Simulation summary

Task: estimate the PET-OMAD-S (machine-learned potential) result for Cu3Sn (P6_3/mmc) (+1% biaxial strain in the (0001) plane).
Answer: lowest optical phonon at the zone centre (negative if imaginary) 68.70 cm⁻¹

Task: estimate the r2SCAN result for SrCaPt2Al (Imm2).
Answer: lowest optical phonon at the zone centre (negative if imaginary) 85.04 cm⁻¹

Task: estimate the PBEsol result for Ga2MoWO8F2 (P-4m2) (-0.8% uniaxial strain along [100]).
Answer: lowest optical phonon at the zone centre (negative if imaginary) -75.99 cm⁻¹

Task: estimate the PBEsol result for MgZnAl4O8 (R3m).
Answer: lowest optical phonon at the zone centre (negative if imaginary) 196.4 cm⁻¹, mean electronic relative permittivity 3.354, mean lattice thermal conductivity at 300 K 21.56 W/(m K), lattice thermal conductivity across the c axis at 300 K 21.48 W/(m K), lattice thermal conductivity along the c axis at 300 K 21.72 W/(m K) and mean lattice thermal conductivity at 300 K with a single isotope of each element 22.12 W/(m K)

Q: What does PBEsol give for Ba3In2O6 (I4/mmm) (-1% uniaxial strain along [110])?
A: The lowest optical phonon at the zone centre (negative if imaginary) is 54.85 cm⁻¹, the mean electronic relative permittivity is 4.757 and the long-wavelength refractive index (mean over directions) is 2.181.

Q: What does PBEsol give for CaPd2PSi (I4mm)?
A: The lowest optical phonon at the zone centre (negative if imaginary) is 97.25 cm⁻¹, the resistivity from phonons at 300 K (in the basal plane) is 35.69 μΩ cm, the resistivity from phonons at 300 K (along c) is 15.32 μΩ cm, the electron-phonon coupling constant λ is 0.431 and the electrons' mean free path at 300 K is 6.898 nm.

Q: What does r2SCAN give for MoPt2 (Immm)?
A: The lowest optical phonon at the zone centre (negative if imaginary) is 108.3 cm⁻¹.

Task: estimate the PET-OMAD-S (machine-learned potential) result for Zr4Mo (I4/m).
Answer: lowest optical phonon at the zone centre (negative if imaginary) 70.69 cm⁻¹

Task: estimate the PBEsol result for Mg2Nb2S7 (C2/m).
Answer: lowest optical phonon at the zone centre (negative if imaginary) -113.9 cm⁻¹

Task: estimate the HSE06 result for Ca2AlF8 (C2/m).
Answer: lowest optical phonon at the zone centre (negative if imaginary) 93.46 cm⁻¹

Q: What does r2SCAN give for Mn2CoSn (F-43m) (-2% biaxial strain in the (111) plane)?
A: The lowest optical phonon at the zone centre (negative if imaginary) is 133.4 cm⁻¹.

Q: What does PET-OMat-S (machine-learned potential) give for HfAgZn2 (F-43m)?
A: The lowest optical phonon at the zone centre (negative if imaginary) is 120.2 cm⁻¹.